## Ca2LaBiO6 [R-3]
MACE-MPA-0+D3(BJ) (machine-learned potential) results
remark: without LO-TO splitting
top zone-centre optical mode: 619 1/cm